Relaxed structures from a DFT study of SiH3(NiPr2) adsorbed on fluorinated bixbyite Y2O3(111), with 3.1 bridging F per nm²

They can include metastable forms and reference structures, such as a clean host or a free molecule. Learned potentials proposed many of the starting structures, and made any amorphous part.

A slab (C6F12H17NO66SiY48), relaxed in r2SCAN+rVV10 with the first 43 atoms held:
151
Lattice="14.9658 0 0 -7.4829 12.9608 0 0 0 30" pbc="T T F"
F 4.047 0.017 5.001
F 12.923 3.493 5
F 5.474 9.456 5.006
F 0.049 6.609 5.212
F -1.782 9.61 5.212
F 1.732 9.696 5.212
O 3.622 6.319 5.573
O -3.82 6.661 5.574
O 0.197 12.935 5.573
O 10.936 0.109 5.799
O 9.258 3.16 5.781
O 2.113 3.43 5.799
O 5.593 3.358 5.781
O 7.597 6.435 5.781
O 9.4 9.412 5.8
Y -1.974 5.538 6.064
Y 3.67 8.479 6.064
Y -1.698 11.896 6.064
Y 3.773 2.04 6.223
Y 7.346 2.067 6.154
Y 11.31 2.242 6.223
Y 9.499 5.325 6.154
Y 5.602 5.561 6.154
Y 7.366 8.671 6.223
Y 0 8.637 6.348
Y 1.764 5.469 6.401
Y -3.626 8.694 6.401
Y 1.86 11.75 6.401
Y 0.272 2.369 6.498
Y -5.563 11.536 6.499
Y 5.291 12.004 6.497
O 1.866 0.789 6.745
O 13.347 1.215 6.743
O 7.237 10.947 6.746
O 5.519 0.789 7.097
O 11.52 4.381 7.097
O -0.263 4.499 7.071
O 5.409 7.783 7.095
O 3.713 10.479 7.072
O -3.451 10.934 7.072
O -1.658 7.551 7.281
O 1.77 7.746 7.28
O -0.112 10.617 7.281
O 7.59 2.322 8.306
O 5.719 5.24 8.306
O 9.172 5.423 8.319
O 11.028 1.948 8.467
O 3.651 2.428 8.456
O 7.776 8.575 8.478
O 2.046 5.149 8.609
O -4.042 8.61 8.626
O 1.994 12.149 8.614
O 0.246 2.138 8.713
O -5.753 11.675 8.71
O 5.497 12.102 8.713
Y 2.117 0.934 9.09
Y 13.093 1.362 9.093
Y 7.237 10.658 9.09
Y 5.635 1.338 9.186
Y 10.986 4.213 9.202
Y 5.854 7.405 9.193
Y 0.005 4.318 9.29
Y -3.742 10.794 9.286
Y 3.726 10.798 9.283
Y 7.491 4.326 9.373
Y 9.14 1.218 9.462
Y 3.977 4.428 9.454
Y 1.885 7.283 9.501
Y 9.351 7.301 9.526
Y -2.09 7.687 9.499
Y 0.224 10.925 9.507
O -0.212 6.476 9.874
O 1.974 9.511 9.877
O -1.761 9.912 9.877
O 4.028 0.023 9.988
O 12.934 3.477 9.991
O 5.474 9.463 9.967
O 7.2 0.039 10.162
O 11.328 6.222 10.19
O 3.945 6.687 10.165
O 5.779 3.23 10.364
O 9.271 3.402 10.417
O 7.414 6.335 10.434
O 13.185 0.862 11.321
O 1.641 1.094 11.325
O 7.616 10.985 11.324
O 0.272 4.105 11.497
O 3.43 4.258 11.548
O -4.1 10.679 11.473
O 3.756 11.125 11.494
O 9.537 0.814 11.567
O 9.492 7.812 11.675
O 1.654 7.453 11.819
O -1.763 7.813 11.818
O 0.192 10.618 11.833
Y -0.17 6.222 12.117
Y 2.169 9.636 12.116
Y -1.996 10.024 12.124
Y -1.773 3.159 12.198
Y 5.597 9.87 12.159
Y -3.884 12.902 12.187
Y 14.96 0 12.252
Y 3.651 6.418 12.38
Y -3.604 6.702 12.446
Y 0.073 12.853 12.388
Y 11.319 0.12 12.549
Y 1.946 3.081 12.541
Y 5.435 3.306 12.507
Y 9.314 2.905 12.555
Y 7.609 6.618 12.62
Y 9.18 9.742 12.562
O 7.282 2.1 12.819
O -2.04 5.205 12.815
O 5.703 5.488 12.843
O 4.016 8.555 12.814
O -1.966 12.14 12.806
O 11.356 2.269 13.046
O 9.505 5.202 12.956
O 7.235 8.693 12.979
O 3.786 1.965 13.057
F -0.065 2.027 13.395
F -3.669 8.936 13.447
F 5.743 11.887 13.394
F -5.709 11.99 13.412
F 1.861 5.22 13.528
F 2.027 11.95 13.543
H 10.554 6.528 14.525
H 8.853 3.811 14.668
Si 9.659 5.198 14.658
H 6.912 4.704 15.02
H 5.83 7.025 15.08
H 9.819 8.564 15.09
H 8.045 8.87 15.147
N 8.34 6.15 15.395
H 10.754 4.574 15.47
C 8.928 8.589 15.726
C 7.115 5.419 15.824
H 4.986 5.732 15.94
C 5.896 6.338 15.927
C 8.716 7.222 16.376
H 9.1 9.345 16.496
H 10.836 6.845 16.698
H 5.899 6.928 16.846
H 8.138 3.925 17.015
H 7.854 7.332 17.036
C 7.299 4.615 17.108
H 6.399 4.033 17.322
C 9.906 6.867 17.268
H 9.774 5.895 17.741
H 7.477 5.27 17.965
H 10.012 7.618 18.055

A slab (C6F12H17NO66SiY48), relaxed in r2SCAN+rVV10 with the first 43 atoms held:
151
Lattice="14.9658 0 0 -7.4829 12.9608 0 0 0 30" pbc="T T F"
F 4.047 0.017 5.001
F 12.923 3.493 5
F 5.474 9.456 5.006
F 0.049 6.609 5.212
F -1.782 9.61 5.212
F 1.732 9.696 5.212
O 3.622 6.319 5.573
O -3.82 6.661 5.574
O 0.197 12.935 5.573
O 10.936 0.109 5.799
O 9.258 3.16 5.781
O 2.113 3.43 5.799
O 5.593 3.358 5.781
O 7.597 6.435 5.781
O 9.4 9.412 5.8
Y -1.974 5.538 6.064
Y 3.67 8.479 6.064
Y -1.698 11.896 6.064
Y 3.773 2.04 6.223
Y 7.346 2.067 6.154
Y 11.31 2.242 6.223
Y 9.499 5.325 6.154
Y 5.602 5.561 6.154
Y 7.366 8.671 6.223
Y 0 8.637 6.348
Y 1.764 5.469 6.401
Y -3.626 8.694 6.401
Y 1.86 11.75 6.401
Y 0.272 2.369 6.498
Y -5.563 11.536 6.499
Y 5.291 12.004 6.497
O 1.866 0.789 6.745
O 13.347 1.215 6.743
O 7.237 10.947 6.746
O 5.519 0.789 7.097
O 11.52 4.381 7.097
O -0.263 4.499 7.071
O 5.409 7.783 7.095
O 3.713 10.479 7.072
O -3.451 10.934 7.072
O -1.658 7.551 7.281
O 1.77 7.746 7.28
O -0.112 10.617 7.281
O 7.57 2.328 8.307
O 5.686 5.23 8.316
O 9.158 5.405 8.305
O 11.03 1.943 8.456
O 3.65 2.439 8.472
O 7.762 8.576 8.462
O 2.043 5.153 8.621
O -4.035 8.615 8.614
O 1.998 12.151 8.614
O 0.245 2.137 8.71
O -5.747 11.669 8.714
O 5.503 12.1 8.713
Y 2.115 0.935 9.092
Y 13.093 1.361 9.089
Y 7.237 10.656 9.09
Y 5.627 1.355 9.19
Y 10.982 4.205 9.187
Y 5.822 7.404 9.2
Y -0.003 4.321 9.284
Y -3.732 10.793 9.288
Y 3.737 10.801 9.291
Y 7.474 4.322 9.372
Y 9.139 1.225 9.46
Y 3.964 4.439 9.507
Y 1.873 7.294 9.506
Y 9.341 7.306 9.454
Y -2.092 7.691 9.509
Y 0.233 10.943 9.506
O -0.22 6.48 9.88
O 1.979 9.525 9.882
O -1.744 9.913 9.881
O 4.03 0.016 9.982
O 12.924 3.472 9.982
O 5.488 9.46 9.987
O 7.201 0.063 10.168
O 11.328 6.212 10.16
O 3.916 6.689 10.2
O 5.771 3.237 10.425
O 9.271 3.386 10.376
O 7.391 6.335 10.4
O 13.188 0.87 11.323
O 1.643 1.1 11.325
O 7.623 10.99 11.317
O 0.262 4.072 11.466
O -4.031 10.665 11.499
O 3.787 11.135 11.5
O 9.552 0.837 11.556
O 3.438 4.297 11.634
O 9.492 7.863 11.556
O 1.614 7.492 11.837
O -1.812 7.814 11.834
O 0.202 10.651 11.826
Y -0.205 6.21 12.128
Y 2.182 9.68 12.121
Y -1.952 10.02 12.119
Y -1.764 3.144 12.184
Y 5.635 9.85 12.19
Y -3.868 12.887 12.181
Y 7.48 12.958 12.25
Y -3.692 6.596 12.387
Y 0.098 12.903 12.389
Y 11.315 0.14 12.545
Y 9.365 3.053 12.525
Y 3.506 6.454 12.452
Y 7.79 6.631 12.538
Y 9.204 9.752 12.544
Y 1.926 3.083 12.551
Y 5.421 3.263 12.594
O -2.06 5.186 12.807
O 9.488 5.264 12.827
O 4.013 8.572 12.797
O -1.938 12.161 12.808
O 7.345 2.176 12.861
O 5.749 5.614 12.88
O 3.786 1.942 13.042
O 11.357 2.295 13.055
O 7.326 8.713 13.055
F -0.062 2.022 13.404
F 5.756 11.89 13.394
F -5.692 11.993 13.396
F 1.571 5.243 13.464
F -3.883 8.743 13.54
F 2.035 11.946 13.531
H 4.086 5.208 14.385
Si 5.65 5.551 14.596
H 7.179 5.918 14.691
H 5.917 4.066 14.897
H 2.392 6.575 15.104
H 5.174 9.329 15.155
H 3.07 8.216 15.273
H 7.026 7.726 15.493
N 5.244 6.735 15.797
C 2.787 7.309 15.809
C 5.633 9.174 16.134
C 6.212 7.762 16.219
H 6.426 9.913 16.269
H 3.441 4.647 16.42
H 1.976 7.549 16.503
C 3.989 6.744 16.575
H 4.875 9.363 16.898
C 3.663 5.386 17.191
H 4.166 7.424 17.412
H 7.297 6.495 17.594
C 6.809 7.471 17.594
H 4.505 5.022 17.782
H 2.789 5.465 17.843
H 7.551 8.229 17.86
H 6.046 7.471 18.377

A slab (C6F12H17NO66SiY48), relaxed in r2SCAN+rVV10 with the first 43 atoms held:
151
Lattice="14.9658 0 0 -7.4829 12.9608 0 0 0 30" pbc="T T F"
F 4.047 0.017 5.001
F 12.923 3.493 5
F 5.474 9.456 5.006
F 0.049 6.609 5.212
F -1.782 9.61 5.212
F 1.732 9.696 5.212
O 3.622 6.319 5.573
O -3.82 6.661 5.574
O 0.197 12.935 5.573
O 10.936 0.109 5.799
O 9.258 3.16 5.781
O 2.113 3.43 5.799
O 5.593 3.358 5.781
O 7.597 6.435 5.781
O 9.4 9.412 5.8
Y -1.974 5.538 6.064
Y 3.67 8.479 6.064
Y -1.698 11.896 6.064
Y 3.773 2.04 6.223
Y 7.346 2.067 6.154
Y 11.31 2.242 6.223
Y 9.499 5.325 6.154
Y 5.602 5.561 6.154
Y 7.366 8.671 6.223
Y 0 8.637 6.348
Y 1.764 5.469 6.401
Y -3.626 8.694 6.401
Y 1.86 11.75 6.401
Y 0.272 2.369 6.498
Y -5.563 11.536 6.499
Y 5.291 12.004 6.497
O 1.866 0.789 6.745
O 13.347 1.215 6.743
O 7.237 10.947 6.746
O 5.519 0.789 7.097
O 11.52 4.381 7.097
O -0.263 4.499 7.071
O 5.409 7.783 7.095
O 3.713 10.479 7.072
O -3.451 10.934 7.072
O -1.658 7.551 7.281
O 1.77 7.746 7.28
O -0.112 10.617 7.281
O 7.586 2.322 8.306
O 5.716 5.238 8.307
O 9.17 5.42 8.317
O 11.031 1.946 8.463
O 3.652 2.432 8.457
O 7.773 8.573 8.476
O 2.041 5.151 8.613
O -4.043 8.61 8.625
O 1.996 12.145 8.612
O 0.247 2.139 8.714
O -5.751 11.675 8.71
O 5.498 12.1 8.712
Y 2.118 0.936 9.09
Y 13.095 1.361 9.092
Y 7.237 10.657 9.088
Y 5.635 1.345 9.189
Y 10.987 4.213 9.2
Y 5.849 7.403 9.192
Y 0.003 4.319 9.292
Y -3.735 10.798 9.282
Y 3.73 10.793 9.284
Y 7.489 4.323 9.374
Y 9.141 1.213 9.453
Y 3.975 4.43 9.46
Y 1.875 7.288 9.502
Y 9.348 7.299 9.518
Y -2.1 7.686 9.505
Y 0.224 10.922 9.507
O -0.223 6.478 9.88
O 1.975 9.514 9.879
O -1.76 9.906 9.88
O 4.03 0.027 9.985
O 12.934 3.475 9.992
O 5.482 9.458 9.975
O 7.199 0.038 10.157
O 11.321 6.219 10.199
O 3.934 6.694 10.159
O 5.779 3.236 10.379
O 9.275 3.392 10.399
O 7.409 6.333 10.436
O 13.194 0.858 11.317
O 1.647 1.1 11.325
O 7.618 10.985 11.319
O 0.268 4.111 11.501
O -4.085 10.688 11.466
O 3.774 11.117 11.494
O 9.548 0.796 11.554
O 3.427 4.265 11.554
O 9.489 7.81 11.655
O 1.637 7.466 11.822
O -1.791 7.815 11.835
O 0.187 10.617 11.831
Y -0.186 6.227 12.123
Y 2.172 9.647 12.121
Y -2.001 10.026 12.129
Y 0.001 0 12.249
Y -1.77 3.159 12.198
Y 5.611 9.86 12.17
Y -3.876 12.912 12.186
Y 3.632 6.429 12.375
Y 0.074 12.852 12.381
Y 11.332 0.109 12.543
Y 9.333 2.885 12.532
Y 1.946 3.087 12.543
Y 5.441 3.325 12.533
Y -3.633 6.702 12.458
Y 9.19 9.745 12.536
Y 7.593 6.605 12.617
O 7.293 2.1 12.806
O -2.059 5.205 12.817
O 5.675 5.535 12.82
O 4.016 8.56 12.818
O -1.962 12.143 12.811
O 9.472 5.174 12.939
O 11.37 2.255 13.039
O 7.271 8.699 13.012
O 3.794 1.974 13.057
F -0.063 2.026 13.394
F 5.755 11.882 13.395
F -5.7 11.992 13.404
F 1.847 5.228 13.527
F -3.727 8.95 13.471
F 2.035 11.927 13.53
H 10.277 6.631 14.512
H 9.029 3.678 14.638
Si 9.611 5.159 14.646
H 6.879 3.314 14.989
H 5.702 4.665 15.056
H 8.668 7.79 15.112
H 6.123 7.542 15.162
H 10.808 4.699 15.425
N 8.158 5.81 15.433
C 6.375 4.034 15.642
C 8.156 7.224 15.898
C 6.746 7.803 16.02
H 6.805 8.892 16.057
H 5.789 3.47 16.371
C 7.397 4.913 16.361
H 8.808 3.293 16.728
H 6.241 7.474 16.931
H 6.823 5.578 17.008
H 9.97 7.073 17.076
C 8.95 7.446 17.183
C 8.282 4.07 17.282
H 8.997 8.511 17.421
H 9.023 4.685 17.793
H 7.663 3.582 18.04
H 8.481 6.94 18.029

A slab (C6F12H17NO66SiY48), relaxed in r2SCAN+rVV10 with the first 43 atoms held:
151
Lattice="14.9658 0 0 -7.4829 12.9608 0 0 0 30" pbc="T T F"
F 4.047 0.017 5.001
F 12.923 3.493 5
F 5.474 9.456 5.006
F 0.049 6.609 5.212
F -1.782 9.61 5.212
F 1.732 9.696 5.212
O 3.622 6.319 5.573
O -3.82 6.661 5.574
O 0.197 12.935 5.573
O 10.936 0.109 5.799
O 9.258 3.16 5.781
O 2.113 3.43 5.799
O 5.593 3.358 5.781
O 7.597 6.435 5.781
O 9.4 9.412 5.8
Y -1.974 5.538 6.064
Y 3.67 8.479 6.064
Y -1.698 11.896 6.064
Y 3.773 2.04 6.223
Y 7.346 2.067 6.154
Y 11.31 2.242 6.223
Y 9.499 5.325 6.154
Y 5.602 5.561 6.154
Y 7.366 8.671 6.223
Y 0 8.637 6.348
Y 1.764 5.469 6.401
Y -3.626 8.694 6.401
Y 1.86 11.75 6.401
Y 0.272 2.369 6.498
Y -5.563 11.536 6.499
Y 5.291 12.004 6.497
O 1.866 0.789 6.745
O 13.347 1.215 6.743
O 7.237 10.947 6.746
O 5.519 0.789 7.097
O 11.52 4.381 7.097
O -0.263 4.499 7.071
O 5.409 7.783 7.095
O 3.713 10.479 7.072
O -3.451 10.934 7.072
O -1.658 7.551 7.281
O 1.77 7.746 7.28
O -0.112 10.617 7.281
O 7.58 2.313 8.301
O 5.695 5.227 8.3
O 9.162 5.399 8.298
O 11.038 1.949 8.454
O 3.651 2.419 8.464
O 7.757 8.577 8.454
O 2.037 5.154 8.619
O -4.04 8.618 8.617
O 2.001 12.148 8.614
O 0.252 2.144 8.718
O -5.747 11.665 8.719
O 5.5 12.103 8.715
Y 2.118 0.93 9.088
Y 13.095 1.368 9.083
Y 7.231 10.65 9.091
Y 5.635 1.321 9.202
Y 10.989 4.211 9.186
Y 5.822 7.403 9.184
Y 0.006 4.326 9.297
Y 7.48 4.312 9.348
Y -3.738 10.788 9.309
Y 3.734 10.796 9.294
Y 9.149 1.227 9.449
Y 3.969 4.42 9.463
Y 1.873 7.29 9.518
Y 9.325 7.303 9.451
Y -2.117 7.69 9.503
Y 0.233 10.946 9.516
O -0.238 6.492 9.889
O 1.973 9.518 9.898
O -1.742 9.909 9.885
O 4.015 0.003 10.012
O 12.941 3.485 9.986
O 5.478 9.451 9.98
O 7.229 0.063 10.18
O 11.307 6.212 10.168
O 3.927 6.683 10.176
O 5.789 3.216 10.378
O 9.28 3.4 10.375
O 7.377 6.324 10.373
O 13.175 0.886 11.307
O 1.64 1.084 11.329
O 7.598 10.972 11.31
O 9.601 0.86 11.543
O 0.276 4.142 11.518
O 9.436 7.85 11.532
O 3.79 11.126 11.498
O 3.44 4.254 11.554
O -4.009 10.649 11.556
O 1.624 7.457 11.849
O -1.856 7.832 11.84
O 0.199 10.667 11.852
Y -0.233 6.259 12.12
Y 2.189 9.65 12.137
Y -1.929 9.982 12.134
Y -1.756 3.171 12.194
Y 5.625 9.845 12.185
Y -3.994 12.9 12.213
Y 7.448 12.952 12.23
Y 3.644 6.405 12.404
Y -3.775 6.595 12.405
Y 0.26 12.934 12.424
Y 11.357 0.151 12.538
Y 9.388 3.084 12.527
Y 5.468 3.296 12.527
Y 7.619 6.567 12.523
Y 1.956 3.1 12.559
Y 9.177 9.697 12.57
O -2.093 5.21 12.8
O 4.018 8.547 12.804
O -1.906 12.339 12.773
O 7.4 2.197 12.886
O 9.385 5.283 12.888
O 5.697 5.472 12.882
O 3.796 1.953 13.036
O 11.376 2.312 13.066
O 7.279 8.669 13.056
F -0.065 2.026 13.38
F 5.752 11.893 13.391
F -5.825 11.973 13.374
F 2.139 11.95 13.512
F 1.932 5.189 13.577
F -4.036 8.593 13.597
H -3.481 11.778 14.337
H -1.666 10.491 14.492
Si -1.937 12.033 14.466
H -0.386 12.31 14.513
H 2.491 0.153 15.316
H 7.172 0.931 15.615
H 5.458 2.71 15.556
H 3.191 1.708 15.782
N 5.335 0.045 15.885
C 2.914 0.719 16.147
H -3.998 10.928 16.317
C 6.391 0.939 16.378
C 5.915 2.387 16.496
C 4.129 0.001 16.739
H 6.756 3.047 16.72
H 2.137 0.829 16.909
C -3.706 11.54 17.173
H 5.171 2.518 17.286
H -0.048 12.403 17.535
C 7.027 0.444 17.677
H 4.391 0.543 17.653
H -2.849 11.064 17.653
H -4.538 11.551 17.881
H 7.837 1.108 17.988
H 6.304 0.404 18.495

A slab (C6F12H17NO66SiY48), relaxed in r2SCAN+rVV10 with the first 43 atoms held:
151
Lattice="14.9658 0 0 -7.4829 12.9608 0 0 0 30" pbc="T T F"
F 4.047 0.017 5.001
F 12.923 3.493 5
F 5.474 9.456 5.006
F 0.049 6.609 5.212
F -1.782 9.61 5.212
F 1.732 9.696 5.212
O 3.622 6.319 5.573
O -3.82 6.661 5.574
O 0.197 12.935 5.573
O 10.936 0.109 5.799
O 9.258 3.16 5.781
O 2.113 3.43 5.799
O 5.593 3.358 5.781
O 7.597 6.435 5.781
O 9.4 9.412 5.8
Y -1.974 5.538 6.064
Y 3.67 8.479 6.064
Y -1.698 11.896 6.064
Y 3.773 2.04 6.223
Y 7.346 2.067 6.154
Y 11.31 2.242 6.223
Y 9.499 5.325 6.154
Y 5.602 5.561 6.154
Y 7.366 8.671 6.223
Y 0 8.637 6.348
Y 1.764 5.469 6.401
Y -3.626 8.694 6.401
Y 1.86 11.75 6.401
Y 0.272 2.369 6.498
Y -5.563 11.536 6.499
Y 5.291 12.004 6.497
O 1.866 0.789 6.745
O 13.347 1.215 6.743
O 7.237 10.947 6.746
O 5.519 0.789 7.097
O 11.52 4.381 7.097
O -0.263 4.499 7.071
O 5.409 7.783 7.095
O 3.713 10.479 7.072
O -3.451 10.934 7.072
O -1.658 7.551 7.281
O 1.77 7.746 7.28
O -0.112 10.617 7.281
O 7.587 2.313 8.296
O 5.71 5.231 8.292
O 9.168 5.401 8.295
O 11.046 1.95 8.46
O 3.653 2.415 8.455
O 7.752 8.588 8.456
O 2.032 5.143 8.615
O -4.045 8.624 8.612
O 2.008 12.143 8.619
O 0.252 2.146 8.723
O -5.751 11.667 8.721
O 5.493 12.1 8.722
Y 2.118 0.93 9.098
Y 13.099 1.363 9.098
Y 7.229 10.659 9.098
Y 5.641 1.326 9.187
Y 10.996 4.214 9.188
Y 5.82 7.409 9.184
Y 0.008 4.323 9.312
Y 7.487 4.315 9.344
Y -3.74 10.793 9.303
Y 3.731 10.794 9.309
Y 9.153 1.227 9.45
Y 3.979 4.414 9.433
Y 9.32 7.306 9.44
Y 1.874 7.258 9.51
Y -2.131 7.707 9.502
Y 0.252 10.942 9.508
O -0.263 6.496 9.882
O 1.979 9.481 9.889
O -1.732 9.929 9.873
O 4.029 0.006 9.994
O 12.949 3.482 9.999
O 5.474 9.462 9.999
O 7.221 0.059 10.167
O 11.297 6.221 10.162
O 3.934 6.673 10.155
O 5.8 3.214 10.364
O 9.284 3.404 10.372
O 7.378 6.329 10.364
O 13.19 0.881 11.331
O 1.649 1.089 11.33
O 7.594 10.987 11.329
O 9.572 0.864 11.536
O 3.452 4.224 11.504
O 9.422 7.857 11.522
O -4.023 10.64 11.537
O 3.73 11.107 11.546
O 0.281 4.182 11.567
O 1.634 7.367 11.838
O -1.9 7.853 11.843
O 0.252 10.664 11.838
Y -0.308 6.301 12.106
Y 2.169 9.556 12.118
Y -1.906 10.069 12.107
Y -1.754 3.164 12.204
Y 5.605 9.853 12.205
Y -3.866 12.892 12.199
Y 14.962 0.001 12.259
Y 3.678 6.364 12.395
Y -3.804 6.612 12.396
Y 0.133 12.932 12.403
Y 9.374 3.072 12.522
Y 5.467 3.3 12.514
Y 7.619 6.576 12.513
Y 9.157 9.716 12.54
Y 11.301 0.153 12.559
Y 1.989 3.085 12.552
O -2.142 5.205 12.785
O 4.02 8.516 12.809
O -1.915 12.193 12.794
O 7.377 2.199 12.886
O 9.37 5.284 12.889
O 5.717 5.465 12.871
O 3.819 1.951 13.056
O 11.366 2.314 13.072
O 7.267 8.678 13.06
F -0.049 2.034 13.405
F 5.744 11.896 13.404
F -5.702 11.985 13.402
F -4.119 8.612 13.645
F 1.998 12.174 13.644
F 2.279 5.057 13.707
H 0.638 8.507 14.148
H -1.376 9.79 14.527
H 0.598 5.724 14.915
H -3.028 6.082 15.006
H -1.062 5.124 15.174
Si -0.318 8.992 15.206
H -2.96 8.544 15.57
C -0.142 5.436 15.668
C -3.308 6.499 15.978
H 10.582 6.68 15.992
N -1.116 7.696 15.971
H 0.466 9.944 16.035
H 0.285 4.577 16.192
C -2.563 7.8 16.263
H 1.612 7.439 16.459
C -0.385 6.596 16.628
H -3.092 5.729 16.723
C 0.929 7.076 17.235
H -1.017 6.243 17.449
H 1.438 6.253 17.738
C -2.824 8.287 17.687
H -3.896 8.39 17.863
H -2.354 9.257 17.859
H 0.767 7.879 17.955
H -2.435 7.584 18.428
